First-principles data

Calculations on S on N's site in wurtzite AlN (space group P63mc) (charge 0, spin 1/2, about Cs symmetry, nucleus: Al with 4 N at 1.86 to 1.90 Å, 4.99 Å from the atom with the most spin, mean of 2 alike) with DD-PBE0 on HSE06 geometries (remark: the sign means little, as η is near 1) yield a ²⁷Al C_Q of 2.47 MHz.